SiO2(101) (α-cristobalite, 4.9 single silanols/nm²), band of the antisymmetric deformation of CH3 bonded to C (8 modes per cell) at the reacting site after the step O-SiMe3* + [AlMe2(OiPr)]2 → O-Al2Me3(OiPr)2* + SiMe4 (earlier: SiMe3(NMe2) binds at O-H and loses NMe2 as HNMe2), computational cell 1.6 nm² in area
functional: PBEsol
remark: not checked against measurements; the product may have lower forms; rough, from few k-points
integrated IR absorption intensity per cell, summed over both in-plane polarisations: 29 km/mol